First-principles data

Crystal	Space group	Case	Method	Remark	Result
rhombohedral NaH3N3C3O3Cl	No. 160	-0.75% biaxial strain parallel to (0001)	r2SCAN+D4	-	average volume per atom 13.0 Å^3/atom
orthorhombic CaCu	No. 63	-	r2SCAN-L	-	N(E) within ~0.2 eV of E_F 0.550 states/eV per atom; Fermi velocity averaged over the Fermi surface 5.457 10⁵ m/s
Ba3SiSe5	I4/mcm	-	r2SCAN	-	softest optical mode frequency at q = 0 (negative if unstable) 37.42 cm^-1
orthorhombic Ca3YLu2Ni6	No. 65	in the unit cell of Ca3YLu2Rh6	vdW-DF-cx	-	N(E) within ~0.4 eV of E_F 0.632 states/eV per atom
rhombohedral HgCd4S2Te3	No. 160	-	Stillinger-Weber (force field)	without LO-TO splitting	maximum zone-center phonon frequency (no LO-TO splitting) 343 cm^-1
orthorhombic Ag2CuAl	No. 44	-	HSE06	-	calculated electronic band gap 0.00 eV
rhombohedral CdGa4P4Se	No. 160	-	vdW-DF3-opt2	-	calculated lowest direct band-gap energy E_dir 0.988 eV
hexagonal ZnTa3B8	No. 191	-	SevenNet-0 (machine-learned potential)	-	average volume per atom 9.2 Å^3/atom
monoclinic Zr2TaMo3	No. 10	-	r2SCAN	-	mean Zr-site bond distance (CN = 14) 3.056 Å
tetragonal ordered Ta2.5Nb0.5Ru	No. 139	-	PET-OMAD-S (machine-learned potential)	-	formation energy from the elements -0.23 eV/atom
tetragonal MgSn2S2Se	No. 139	-	HSE06	-	strong-absorption onset (α = 10 μm⁻¹) 1.621 eV; reflectivity at 589 nm 37.99 %; real refractive index (589 nm) 4.009; k at 589 nm 0.877; real refractive index (193 nm) 1.617; k at 193 nm 1.711
trigonal In3PAsSb	No. 156	-	PET-OMAD-S (machine-learned potential)	-	average volume per atom 29.3 Å^3/atom